Computed values

formula & space group & method & formation enthalpy [eV atom⁻¹] & experiment \\
\hline
CaTeO$_{3}$ (calcium tellurite) & P4$_{1}$ & DFT-r2SCAN & -2.04 & CaTeO3 (phase not stated): formation enthalpy = -1123 kJ/mol \\
alpha-molybdenum pentachloride & - & r²SCAN+U+rVV10 & -0.90 & formation enthalpy = -126 kcal/mol, or -0.9106 eV/atom (298 K) \\